Ta2CoAl3 (space group P63/mmc) by MACE-MPA-0 (machine-learned potential) → Hill shear modulus 102.4 GPa, VRH-averaged elastic modulus E 259.8 GPa, c$_{11}$ 318.6 GPa, c$_{12}$ 117.0 GPa, c$_{13}$ 117.8 GPa, c$_{33}$ 338.7 GPa
Au$_4$LaBa$_3$ (space group P4/mmm, #123) by PET-OMat-S (machine-learned potential) → Hill shear modulus 14.11 GPa, VRH-averaged elastic modulus E 37.54 GPa, c$_{11}$ 62.31 GPa, c$_{12}$ 25.81 GPa, c$_{13}$ 22.90 GPa, c$_{33}$ 64.61 GPa
ThCs$_2$Br$_6$ (space group Fm$\bar{3}$m, #225) by PBEsol → Hill shear modulus 5.12 GPa, VRH-averaged elastic modulus E 13.18 GPa, c$_{11}$ 15.48 GPa, c$_{12}$ 7.64 GPa, c$_{44}$ 6.13 GPa
ZrPt$_3$O (space group Pm$\bar{3}$m, #221), in the Ti$_3$ZrO lattice by MACE-MPA-0 (machine-learned potential) → Hill shear modulus 33.22 GPa, VRH-averaged elastic modulus E 94.99 GPa, c$_{11}$ 310.2 GPa, c$_{12}$ 183.0 GPa, c$_{44}$ 20.82 GPa, Voigt-Reuss-Hill Poisson ratio ν$_{VRH}$ 0.430
C$_6$H$_5$IN$_2$ (space group P$\bar{1}$, #2) by rVV10 → Hill shear modulus 3.87 GPa, VRH-averaged elastic modulus E 10.14 GPa, Voigt-Reuss-Hill Poisson ratio ν$_{VRH}$ 0.311
BiIn$_2$LuTe$_4$ (space group P2/m, #10) by vdW-DF-cx → Hill shear modulus 20.87 GPa, VRH-averaged elastic modulus E 52.64 GPa, Voigt-Reuss-Hill Poisson ratio ν$_{VRH}$ 0.261, polycrystalline longitudinal elastic wave velocity v$_l$ 3.022 km/s, transverse sound velocity v$_t$ of the polycrystalline aggregate 1.719 km/s, Debye temperature Θ$_D$ from the average sound velocity 177.3 K
KInC2O6 (space group R-3) by MACE-MPA-0+D3(BJ) (machine-learned potential) → Hill shear modulus 24.11 GPa, VRH-averaged elastic modulus E 62.98 GPa, c$_{11}$ 120.2 GPa, c$_{12}$ 40.38 GPa, c$_{13}$ 37.57 GPa, c$_{33}$ 54.89 GPa
InLiCs$_2$Cl$_6$ (space group Fm$\bar{3}$m, #225) by r2SCAN → Hill shear modulus 13.80 GPa, VRH-averaged elastic modulus E 34.95 GPa, c$_{11}$ 38.30 GPa, c$_{12}$ 18.32 GPa, c$_{44}$ 17.13 GPa
Bi$_2$Y$_4$Se$_9$ (space group P$\bar{1}$, #2) by MACE-MPA-0+D3(BJ) (machine-learned potential) → Hill shear modulus 17.88 GPa, VRH-averaged elastic modulus E 44.37 GPa, Voigt-Reuss-Hill Poisson ratio ν$_{VRH}$ 0.241
1T-Sc$_2$CCl$_2$ (space group P$\bar{3}$m1, #164) by MACE-MPA-0+D3(BJ) (machine-learned potential) → Hill shear modulus 31.38 GPa, VRH-averaged elastic modulus E 79.11 GPa, c$_{11}$ 163.7 GPa, c$_{12}$ 41.70 GPa, c$_{13}$ 15.52 GPa, c$_{33}$ 71.42 GPa
SnGeSi10 (space group P3m1) by PBEsol → Hill shear modulus 49.48 GPa, VRH-averaged elastic modulus E 124.1 GPa, c$_{11}$ 153.0 GPa, c$_{12}$ 55.86 GPa, c$_{13}$ 41.50 GPa, c$_{33}$ 174.2 GPa
ZnLuGe (space group P6$_3$/mmc, #194), in the LaZnGe lattice by SevenNet-l3i5 (machine-learned potential) → Hill shear modulus 11.78 GPa, VRH-averaged elastic modulus E 32.21 GPa, c$_{11}$ 72.95 GPa, c$_{12}$ 38.27 GPa, c$_{13}$ 22.07 GPa, c$_{33}$ 60.53 GPa
trigonal dilithium hexafluorozirconate by PBEsol → Hill shear modulus 36.75 GPa, VRH-averaged elastic modulus E 91.52 GPa, c$_{11}$ 97.76 GPa, c$_{12}$ 30.27 GPa, c$_{13}$ 43.07 GPa
Pd$_2$Zr$_3$Si$_3$ (space group Cmcm, #63) by PET-OMat-S (machine-learned potential) → Hill shear modulus 82.86 GPa, VRH-averaged elastic modulus E 210.3 GPa, Voigt-Reuss-Hill Poisson ratio ν$_{VRH}$ 0.269, polycrystalline longitudinal elastic wave velocity v$_l$ 6.141 km/s, transverse sound velocity v$_t$ of the polycrystalline aggregate 3.451 km/s, Debye temperature Θ$_D$ from the average sound velocity 444.4 K
Ba$_2$SnO$_4$ (dibarium stannate) (space group Fddd, #70) by SG4 → Hill shear modulus 19.91 GPa, VRH-averaged elastic modulus E 54.22 GPa, Voigt-Reuss-Hill Poisson ratio ν$_{VRH}$ 0.362, polycrystalline longitudinal elastic wave velocity v$_l$ 4.097 km/s, transverse sound velocity v$_t$ of the polycrystalline aggregate 1.907 km/s
ScGaCu$_2$S$_4$ (space group I$\bar{4}$, #82) by MACE-MPA-0 (machine-learned potential) → Hill shear modulus 19.47 GPa, VRH-averaged elastic modulus E 53.33 GPa, c$_{11}$ 80.67 GPa, c$_{12}$ 60.01 GPa, c$_{13}$ 60.11 GPa, c$_{33}$ 92.01 GPa
Pd$_4$FeSi$_2$ (space group R$\bar{3}$m, #166) by PET-OMat-S (machine-learned potential) → Hill shear modulus 20.36 GPa, VRH-averaged elastic modulus E 58.46 GPa, c$_{11}$ 195.8 GPa, c$_{12}$ 168.1 GPa, c$_{13}$ 122.8 GPa, c$_{33}$ 170.5 GPa
LiAg$_9$ (space group Pmmm, #47) by PET-MAD-S 1.6 (machine-learned potential) → Hill shear modulus 29.24 GPa, VRH-averaged elastic modulus E 77.93 GPa, Voigt-Reuss-Hill Poisson ratio ν$_{VRH}$ 0.333, polycrystalline longitudinal elastic wave velocity v$_l$ 3.515 km/s, transverse sound velocity v$_t$ of the polycrystalline aggregate 1.760 km/s, Debye temperature Θ$_D$ from the average sound velocity 227.7 K
Ni$_6$NbGe$_6$ (space group P6/mmm, #191) by MACE-MPA-0 (machine-learned potential) → Hill shear modulus 68.85 GPa, VRH-averaged elastic modulus E 180.0 GPa, c$_{11}$ 236.3 GPa, c$_{12}$ 111.8 GPa, c$_{13}$ 94.05 GPa, c$_{33}$ 339.0 GPa
Ni$_8$RhV$_2$ (space group C2/m, #12) by MACE-MPA-0 (machine-learned potential) → Hill shear modulus 92.02 GPa, VRH-averaged elastic modulus E 241.2 GPa, Voigt-Reuss-Hill Poisson ratio ν$_{VRH}$ 0.311, polycrystalline longitudinal elastic wave velocity v$_l$ 6.163 km/s, transverse sound velocity v$_t$ of the polycrystalline aggregate 3.229 km/s, Debye temperature Θ$_D$ from the average sound velocity 475.9 K
Nb6FeBi2 (space group P-62m) by MACE-MPA-0 (machine-learned potential) → Hill shear modulus 50.41 GPa, VRH-averaged elastic modulus E 137.3 GPa, c$_{11}$ 233.1 GPa, c$_{12}$ 153.6 GPa, c$_{13}$ 129.7 GPa, c$_{33}$ 206.8 GPa
MnCN$_2$ (manganese(II) carbodiimide) (space group P6$_3$/mmc, #194) by PBEsol (remark: not the ground state) → Hill shear modulus 31.31 GPa, VRH-averaged elastic modulus E 83.58 GPa, c$_{11}$ 109.0 GPa, c$_{12}$ 34.99 GPa, c$_{13}$ 63.50 GPa, c$_{33}$ 328.6 GPa
SnMnTl$_2$Te$_4$ (space group I$\bar{4}$2m, #121) by HSE06 → Hill shear modulus 11.82 GPa, VRH-averaged elastic modulus E 29.78 GPa, maximum local spin moment 4.641 μ_B, Voigt-Reuss-Hill Poisson ratio ν$_{VRH}$ 0.259, polycrystalline longitudinal elastic wave velocity v$_l$ 2.314 km/s, transverse sound velocity v$_t$ of the polycrystalline aggregate 1.319 km/s
PbCaTeO$_6$ (space group P312, #149), in the SrPbTeO$_6$ lattice by MACE-MPA-0 (machine-learned potential) → Hill shear modulus 27.76 GPa, VRH-averaged elastic modulus E 71.91 GPa, c$_{11}$ 156.1 GPa, c$_{12}$ 83.45 GPa, c$_{13}$ 12.09 GPa, c$_{33}$ 71.97 GPa
WZr$_2$Ge$_2$ (space group P4/mbm, #127) by PET-MAD-S 1.6 (machine-learned potential) → Hill shear modulus 99.35 GPa, VRH-averaged elastic modulus E 241.7 GPa, c$_{11}$ 292.9 GPa, c$_{12}$ 88.99 GPa, c$_{13}$ 79.65 GPa, c$_{33}$ 212.4 GPa
trigonal MoBaPO6 (space group P312, #149) by MACE-MPA-0 (machine-learned potential) → Hill shear modulus 40.05 GPa, VRH-averaged elastic modulus E 105.6 GPa, c$_{11}$ 219.9 GPa, c$_{12}$ 120.8 GPa, c$_{13}$ 39.26 GPa, c$_{33}$ 117.1 GPa
Ni$_2$CuMg$_5$O$_8$ (space group P4/mmm, #123) by PBEsol (remark: doubtful) → Hill shear modulus 102.0 GPa, VRH-averaged elastic modulus E 255.7 GPa, c$_{11}$ 311.7 GPa, c$_{12}$ 120.3 GPa, c$_{13}$ 105.0 GPa, c$_{33}$ 277.1 GPa
Al$_2$Co$_2$RuFeTi$_2$ (space group P$\bar{4}$m2, #115) by SevenNet-l3i5 (machine-learned potential) → Hill shear modulus 65.22 GPa, VRH-averaged elastic modulus E 177.3 GPa, c$_{11}$ 302.7 GPa, c$_{12}$ 152.4 GPa, c$_{13}$ 172.7 GPa, c$_{33}$ 289.5 GPa
Ni$_3$Pd$_3$GeSi$_5$ (space group P4mm, #99) by PET-OMat-S (machine-learned potential) → Hill shear modulus 51.83 GPa, VRH-averaged elastic modulus E 139.6 GPa, c$_{11}$ 168.7 GPa, c$_{12}$ 146.8 GPa, c$_{13}$ 116.1 GPa, c$_{33}$ 291.0 GPa
SnCdLi$_2$ (space group Fm$\bar{3}$m, #225), in the Li$_2$CdGe lattice by SevenNet-0 (machine-learned potential) → Hill shear modulus 12.50 GPa, VRH-averaged elastic modulus E 35.05 GPa, c$_{11}$ 64.68 GPa, c$_{12}$ 57.13 GPa, c$_{44}$ 26.21 GPa, Voigt-Reuss-Hill Poisson ratio ν$_{VRH}$ 0.402
Ga3AlSe2S2 (space group P3m1) by SevenNet-l3i5+D3(BJ) (machine-learned potential) → Hill shear modulus 15.06 GPa, VRH-averaged elastic modulus E 39.16 GPa, c$_{11}$ 93.30 GPa, c$_{12}$ 39.11 GPa, c$_{13}$ 12.52 GPa, c$_{33}$ 31.68 GPa
AlAgMg$_2$Se$_4$ (space group I$\bar{4}$2m, #121) by MACE-MPA-0+D3(BJ) (machine-learned potential) → Hill shear modulus 15.82 GPa, VRH-averaged elastic modulus E 43.19 GPa, c$_{11}$ 67.92 GPa, c$_{12}$ 48.06 GPa, c$_{13}$ 46.75 GPa, c$_{33}$ 63.29 GPa